Computed values

| crystal | space group | theory | volume [Å³ per atom] |
|---|---|---|---|
| tetragonal Cu2 Ga1 In1 Se4 | I4̄, no. 82 | PET-OMAD-S+D3(BJ) (machine-learned potential) | 22 |
| tetragonal Cu1 Ni1 V2 | P4/mmm, no. 123 | DFT-LDA | 11 |